First-principles data

With r²SCAN molecular dynamics, we obtain for one impact of a neutral 75 eV Ar atom on Cl-terminated Si(100)-(2×1) (one Cl per dimer atom) (normal incidence, aimed 0.1 Å from the highest Si atom, on a line passing 0.75 Å from an Cl 1.9 Å above the top and 0.10 Å from an Si at the top, slab at 0 K, depths below the host's highest atom, negative above it) (remark: one trajectory, not a mean) a distance between the projectile and the closest atom at time 0.7 fs of 3.65 Å, a distance between the projectile and the closest atom at time 4.1 fs of 3.02 Å, a distance between the projectile and the closest atom at time 7.5 fs of 2.40 Å, a distance between the projectile and the closest atom at time 11 fs of 1.81 Å, a distance between the projectile and the closest atom at time 14.8 fs of 1.38 Å and a distance between the projectile and the closest atom at time 15.7 fs of 1.35 Å.
Calculations on the reaction CCH2CHCCCHCHC* → CCHCHCCCHCHC* + H* on Ir(100) with optB88-vdW//rev-vdW-DF2 (remark: not checked against measurements) yield a reaction energy at infinite separation of the adsorbed species of -0.10 eV.
Calculations on C2H5 on Rh(111) with 1.9 preadsorbed MeCp ligands per nm² (slab cell with a surface area of 1.57 nm²) with optB88-vdW//rev-vdW-DF2 (remark: the same calculation in rev-vdW-DF2 missed its lab check on clean surfaces) yield a formation energy relative to CH4(g) and H2(g) of 0.93 eV.
With r2SCAN meta-GGA, we obtain for trinickel silicide (Pm-3m) (AuCu₃-type structure, shear strain on (111) in [11-2], with all other stresses allowed to relax) a deformation energy (1.4% strain in shear) of 0.7 meV atom⁻¹ and a deformation energy (3.5% strain in shear) of 3.9 meV atom⁻¹.
Calculations on the reaction HfCpCl3* + SiH3* → HfCpCl2* + SiH3Cl* on Si-terminated HfSi(210) (axes b < c < a) with r²SCAN+rVV10//rev-vdW-DF2 (remark: the same calculation in rev-vdW-DF2 missed its lab check) yield a ΔE‡ from the separately adsorbed reactants of 0.90 eV.
Calculations on scandium nitride (Fm-3m) ((110)[1-10] shear loading, all other σij = 0) with r2SCAN meta-GGA (remark: past the first instability in r2SCAN) yield a frequency of the softest non-translational phonon mode in a small supercell under 7% shear strain (negative values denote imaginary modes) of -4.04 THz, a frequency of the softest non-translational phonon mode in a small supercell under 14% shear strain (negative values denote imaginary modes) of -8.02 THz and a frequency of the softest non-translational phonon mode in a small supercell under 24.5% shear strain (negative values denote imaginary modes) of -10.05 THz.
With optB88-vdW on rev-vdW-DF2 geometries, we obtain for an ordered monolayer of the phosphonic acid C6H7O3P (R-PO(OH)2 → RPO3H* + H*, R = phenyl, H* on a surface anion) on bare AlN(10-10) (4.32 molecules per nm², 2 per cell) (remark: this kind of calculation missed its lab check; such changes were mostly too negative; protons moved, so the layer isn't quite the equation's product; the molecules pull a cation off the surface, and may etch it) a work function change upon coating (vacuum level shift, no band bending) of -0.31 eV.
With RPBE//r²SCAN+rVV10, we obtain for the reaction O-SiH2Me* + O → O-SiH2(CH2)* + OH (hydrogen abstraction by a radical; following O-H* + SiH3Me → O-SiH2Me* + H2; the grafted Si is bonded to one O of the surface) on α-cristobalite SiO2(101) with a single-silanol surface concentration of 4.9 × 10¹⁴ cm⁻² (A_cell = 1.63 nm²) (remark: not checked against measurements) an overall reaction energy ΔE (isolated reactants → isolated products) of -0.13 eV.
Calculations on Ti on the Zr site complexed with Ca on the Zr site in monoclinic zirconia (charge -1, spin 1/2, about C1 symmetry, nucleus: Ca with 7 O at 2.20 to 2.56 Å, part of the defect, 4.54 Å from the atom with the most spin) with HSE06 hybrid DFT (remark: this charge is never the stable one; the isotropic part lacks core polarization) yield a ⁴³Ca hyperfine tensor eigenvalue of smallest absolute value of -2.47 MHz, a ⁴³Ca principal hyperfine constant A2 (middle in magnitude) of -2.47 MHz and a ⁴³Ca principal hyperfine constant A3 (largest in magnitude) of -4.74 MHz.
Calculations on GaAlAs2 in the P-4m2 structure with 6.25% substitution of Al by Zn (6.8×10²⁰ cm⁻³) (atomically ordered alloy, neutral dopants on a regular lattice, r2SCAN cell of the dopant-free crystal, SOC off) with TASK on r²SCAN geometries (remark: not checked against measurements) yield a VBM position above EF in the charged, jellium-compensated undoped cell with the same hole count of 0.192 eV.
With r2SCAN meta-GGA, we obtain for Cu hopping between interstitial positions in dinickel silicide (Pnma) (lattice constants ordered as b < a < c) a Q_Bader(Cu), lowest-energy state of -0.07 e, a magnetic moment of Cu in the lowest-energy state of 0 Bohr magnetons, a defect relaxation volume in the ground state of 17.8 Å3, a shortest Cu–Ni interatomic distance in the most stable configuration of 2.14 Å and a shortest Cu–Si interatomic distance in the most stable configuration of 2.33 Å.
With PBEsol ΔSCF on r²SCAN+rVV10 geometries, we obtain for a Cl atom (bonded to Hf, and to 3 Co of the surface; one of 2 alike) of intact adsorbed HfCp2Cl2 on clean Co(0001) surface (surface coverage 1.19 nm⁻²) (remark: its lab check passed, but had no case like this) a Cl 2p3/2 core-level binding energy (CLBE, Fermi-level reference, aligned to one measured peak) of 199.44 eV.